Computed values

Calculations on a sheet of SnGeS2Se2 (P2/m) (1 layer) with PBEsol+D3(BJ) yield an E_vac − E_CBM of 5.61 eV. With DFT-PBE, we obtain for the (110) face of argutite (GeO₂) (15.9 Å film) an E_vac − E_CBM of 6.55 eV. Calculations on the (001) face of KNaTe (#62) (13.9 Å film) with DFT (LDA) yield an E_vac − E_CBM of 2.01 eV. With DFT-PBE, we obtain for the (11-20) surface of Li2SbNbO6 (R-3) (7.8 Å film) an E_vac − E_CBM of 5.00 eV. Calculations on a two-dimensional structure of W₄Te₅Se₃ with HSE06@PBE (remark: doubtful) yield an E_vac − E_CBM of 3.00 eV. With DFT (r2SCAN), we obtain for the (010) face of SnGe₂STe₂ (#8) (8.4 Å film) an E_vac − E_CBM of 3.89 eV. Calculations on the (010) face of NbVO₅ (#8) (5.5 Å film) with hybrid DFT (HSE06) yield an E_vac − E_CBM of 4.34 eV. Calculations on the (11-20) face of CdHgZn₂S₄ (#156) (5.9 Å film) with DFT (r2SCAN) yield an E_vac − E_CBM of 3.81 eV.